DFT results

When the band of the bend of OH bonded to Si (mixed with the Si-O stretch of OH bonded to Si; motion of the slab's own bonds; 3 modes per cell) at the reacting site before the step O-H* + Hf(OMe)4 → O-Hf(OMe)3* + MeOH on (101)-oriented alpha-cristobalite SiO2 with 4.9 Q3 Si-OH surface sites per nm² (lateral cell size 1.6 nm²) is calculated with DFT (PBEsol) (remark: such values missed their lab check in r2SCAN+rVV10), the intensity-weighted mean harmonic frequency is 992 1/cm.